First-principles data

| formula | system | theory | remark | result |
|---|---|---|---|---|
| β-Si3N4(0001) with 6.0 NH2 and 6.0 NH per nm² | band of the C-C stretch of CH bonded to two C and Ru (the lower in wavenumber of 2 such; one mode per cell) at the reacting site after the step N-H* + RuCp2 → N-Ru(C5H5)* + CpH, 1.5 nm² cell | GGA-PBEsol | not checked against measurements; the product may have lower forms | infrared intensity per cell for polarization perpendicular to the surface 8.8 km/mol |
| SiO2 (amorphous, surface OH: 4.1 nm⁻²) | band of the N-C stretch of CH2 bonded to C and N (mixed with the N-C stretch of CH3 bonded to N; the higher in wavenumber of 2 such; one mode per cell) at the reacting site before the step (O)2Hf(NEtMe)2* + H2O → (O)2Hf(NEtMe)(OH)* + HNEtMe (earlier: Hf(NEtMe)4 binds at O-H and loses NEtMe as HNEtMe, then the grafted group loses NEtMe as HNEtMe to another O-H), 1.5 nm² cell | GGA-PBEsol | not checked against measurements; one small patch, and a learned potential made the glass; rough, from few k-points | integrated IR absorption intensity per cell, summed over both in-plane polarisations 59 km/mol |
| InGaZnO4 (amorphous, surface OH: 6.9 nm⁻²) | band of the O-H stretch of OH bonded to Al and In (one mode per cell) at the reacting site after the step O-H* + AlMe3 → O-AlMe2* + CH4, 1.2 nm² cell | GGA-PBEsol | not checked against measurements; one small patch, and a learned potential made the glass; the product may have lower forms | infrared intensity per cell for polarization perpendicular to the surface 21 km/mol |
| Si(001)-(2×1):H surface (termination intact outside the sites involved) | band of the antisymmetric deformation of CH3 bonded to Si (2 modes per cell) at the reacting site after the step SiH3CH3(g) → SiH3* + CH3* (at the two atoms of one dimer (bare Si and bare Ge)), 2.4 nm² cell | rev-vdW-DF2 | not checked against measurements; the product may have lower forms | infrared intensity per cell for polarization perpendicular to the surface 0.9 km/mol |